First-principles data

## AgClHgTe (Pbam)
r2SCAN+rVV10 results
density: 7.02 g/cm³
energy above competing phases: 39 meV/atom
cohesive energy: 2.35 eV/atom

## orthorhombic SZO (Pnma), gap: HSE06, wavelength: 589, thickness: 500
r2SCAN with independent particles and HSE06's gap results
spread of the onset of absorption between polarisations: 0.03 eV
absorption coefficient at 589 nm: 0.00 per μm
limiting solar efficiency of a film 500 nm thick: 0.0 %
electronic permittivity by independent particles: 3.93
Abbe number: 38.6